Simulation summary

GaF3(01-12) at its fivefold site, ligand transfer F* + SiCl3(CH3) → Cl* + SiFCl2(CH3), which hands Cl to a top Ga atom (originally bonded to 5 F), 2.01 nm² cell / rev-vdW-DF2//r2SCAN+rVV10 (remark: r2SCAN+rVV10 missed its lab check on barriers; a more strongly bound state lies off this path; the ligand ends on another atom) / overall barrier (largest rise from any state to a later one, desorption included): 0.44 eV
O penetration into Ru(10-10), the most weakly bound atom of an adsorbed layer of 14.4 O atoms/nm² (10 per cell), with the others left on the surface, from its most stable site on the surface to that up to 2.15 Å deep / r2SCAN+rVV10 on rescaled rev-vdW-DF2 geometries (remark: not checked against measurements; metastable, as a structure with a displaced host atom lies lower) / overall barrier (without zero-point energy): 0.80 eV
indiffusion of atomic oxygen at the silicon/titanium-terminated Ti5Si3(0001) surface, 2.1 O atoms/nm², from its most stable site up to 2.15 Å deep to that 2.15 to 4.3 Å deep / BEEF-vdW on rescaled rev-vdW-DF2 geometries (remark: not checked against measurements) / overall barrier (without zero-point energy): 2.59 eV
chlorinated α-Al2O3(0001), with 5.1 terminal Cl and 5.1 bridging OH per nm², reaction O-H* + Hf(NEtMe)4 → O-Hf(NEtMe)3* + HNEtMe (first ligand exchange), 1.37 nm² cell / rev-vdW-DF2//r2SCAN+rVV10 (remark: r2SCAN+rVV10 missed its lab check on barriers; other bonds change too; the path ends above the lowest product, and the step's own rise may be far lower) / overall barrier (largest rise from any state to a later one, desorption included): 2.36 eV
AlN(0001), with OH on three in four of the top Al atoms and H2O on the rest, etch step *Al + *OH + HCl(g) + H2O(g) → *Al-Cl + H2O(g) + H2O(g) (HCl turning OH into H2O, with H2O as the proton's relay), 1.00 nm² cell / rev-vdW-DF2//r2SCAN+rVV10 (remark: not checked against measurements; a better way to the gas may need less; a higher saddle may lie on the way; a lower path may exist; other bonds change too; the polar slab has an unscreened field; the saddle covers only a later part of the step; the surface is metastable, as it has a lower form) / overall barrier (largest rise from any state to a later one, desorption included): 3.22 eV
otherwise unpassivated GaSb(110) surface, reaction C2H5* → H* + C2H4(g) (β-hydride elimination; the group's β H atom goes to a surface Sb atom that is three or more bonds from its site) at two bonded surface atoms (Ga-C2H5 and bare Sb), 1.58 nm² cell / HSE06-D3(BJ)//r2SCAN+rVV10 (remark: not checked against measurements; its electronic state is in doubt; the path ends above the lowest product, and the step's own rise may be far lower) / overall barrier (largest rise from any state to a later one, desorption included): 2.07 eV
outward P diffusion at Pt(111), 2.1 P atoms/nm², from its most stable site up to 2.15 Å deep to that on the surface / RPBE on rescaled rev-vdW-DF2 geometries (remark: not checked against measurements; the highest saddle may be that of a move along the surface) / overall barrier (without zero-point energy): 0.43 eV
low-cristobalite SiO2(101) with 4.9 NH2 per square nanometre, etch step (*O)3Si(NH2) + HF(g) + HF(g) → (*O)2SiF(NH2) + *OH + HF(g) (HF breaking the Si-O back bond, with a second HF as the proton's relay), 1.63 nm² cell / RPBE//r2SCAN+rVV10 (remark: r2SCAN+rVV10 missed its lab check on barriers; a better way to the gas may need less; a higher saddle may lie on the way; the surface is metastable, as it has a lower form) / overall barrier (largest rise from any state to a later one, desorption included): 1.91 eV
fluorinated β-Ga2O3(010), with 11.6 F per nm², ligand transfer F* + SiBr(CH3)3 → Br* + SiF(CH3)3, which hands Br to a top Ga atom (originally bonded to 3 F and 2 O), 1.37 nm² cell / r2SCAN+rVV10 (remark: this method missed its lab check on barriers; a more strongly bound state lies off this path; the ligand ends on another atom; the surface is metastable, as it has a lower form) / overall barrier (largest rise from any state to a later one, desorption included): 0.58 eV
inward diffusion of O at the Ti(0001) surface, 1.9 O atoms/nm², from its most stable site on the surface to that up to 2.15 Å deep / rev-vdW-DF2 (remark: this method missed its lab check; magnetic, but relaxed without spin) / overall barrier (without zero-point energy): 1.62 eV / zero-point correction to the barrier: -0.03 eV / rate prefactor (300 °C): 8.3e+12 s⁻¹
fluorinated wurtzite ZnO(10-10), with 11.9 F per nm², ligand transfer F* + AlF(CH3)2 → CH3* + AlF2(CH3), which hands CH3 to a top Zn atom (originally bonded to 4 F and 1 O), 1.34 nm² cell / rev-vdW-DF2//r2SCAN+rVV10 (remark: r2SCAN+rVV10 missed its lab check on barriers; a higher saddle may lie on the way; a more strongly bound state lies off this path; the surface is metastable, as it has a lower form) / overall barrier (largest rise from any state to a later one, desorption included): 1.40 eV
inward diffusion of F at the Ni/Si-terminated NiSi(010) surface, axes b < a < c, 1.7 F atoms/nm², from its most stable site on the surface to that up to 2.15 Å deep / rev-vdW-DF2 (remark: not checked against measurements; the saddle leads to a state with a displaced host atom) / overall barrier (without zero-point energy): 3.89 eV
Ta(110) bearing 0.8 terrace F per nm², etch step *TaOF + *F → TaOF2(g) (the Ta is an adatom, and takes F from the terrace), 1.23 nm² cell / rev-vdW-DF2//r2SCAN+rVV10 (remark: not checked against measurements; a higher saddle may lie on the way; its electronic state is in doubt; the open-shell product is less sure) / overall barrier (largest rise from any state to a later one, desorption included): 4.51 eV
out-diffusion of nitrogen at the stepped (321) surface of molybdenum, the most weakly bound atom of an adsorbed layer of 5.4 N atoms/nm² (3 per cell), with the others left on the surface, from its most stable site 2.15 to 4.3 Å deep to that up to 2.15 Å deep / r2SCAN+rVV10 on rescaled rev-vdW-DF2 geometries (remark: not checked against measurements; a whole plane shifted sideways, so it may depend on the slab's size) / overall barrier (without zero-point energy): 1.21 eV
(100) HfF4 surface, ligand transfer F* + Sn(acac)2 → acac* + SnF(acac), which hands acac to a top Hf atom (originally bonded to 6 F), 1.52 nm² cell / ωB97M-V//r2SCAN+rVV10 (remark: r2SCAN+rVV10 missed its lab check on barriers; a lower path may exist; a more strongly bound state lies off this path; no saddle was found) / overall barrier (largest rise from any state to a later one, desorption included): 0.70 eV
Ge(111), with one H on each top Ge atom, etch step (*Ge)Ge(OH)3 + H(g) → *Ge• + GeH(OH)3(g) (H• breaking the last Ge-Ge back bond), 1.25 nm² cell / HSE06-D3(BJ)//r2SCAN+rVV10 with a ωB97M-V cluster correction (remark: r2SCAN+rVV10 missed its lab check on barriers; no saddle was found; semilocal DFT tends to lower or remove radicals' barriers) / overall barrier (largest rise from any state to a later one, desorption included): 0.39 eV
outward O diffusion at Rh(111), the most weakly bound atom of an adsorbed layer of 14.2 O atoms/nm² (8 per cell), with the others left on the surface, from its most stable site 2.15 to 4.3 Å deep to that up to 2.15 Å deep / r2SCAN+rVV10 on rescaled rev-vdW-DF2 geometries (remark: not checked against measurements; the slab may have a lower magnetic state) / overall barrier (without zero-point energy): 1.36 eV
amorphous InGaZnO4 surface with an OH density of 6.9 nm⁻², etch step *Zn + *OH + HF(g) + NH3(g) → *Zn-F + H2O(g) + NH3(g) (HF turning OH into H2O, with NH3 as the proton's relay, with its F going to Zn), 1.16 nm² cell / ωB97M-V//r2SCAN+rVV10 (remark: not checked against measurements; a better way to the gas may need less; a higher saddle may lie on the way; one patch of a glass that a learned potential made; the saddle covers only a later part of the step; the surface is metastable, as it has a lower form) / overall barrier (largest rise from any state to a later one, desorption included): 1.89 eV
O penetration into Cu(100), the most weakly bound atom of an adsorbed layer of 5.1 O atoms/nm² (3 per cell), with the others left on the surface, from its most stable site on the surface to that up to 2.15 Å deep / r2SCAN+rVV10 on rescaled rev-vdW-DF2 geometries (remark: not checked against measurements) / overall barrier (without zero-point energy): 1.76 eV